First-principles data

## Ruddlesden-Popper Ba2PbO4
HSE06@PBE results
computed direct gap E_g,dir: 2.785 eV

## SrSO3 (space group No. 11), neutral vacant O site (Va_O) (site 1 of 2), supercell size: 30 atoms
HSE06@PBE results
computed largest gap near E_F: 4.258 eV
computed gap between the highest occupied and lowest unoccupied levels: 4.258 eV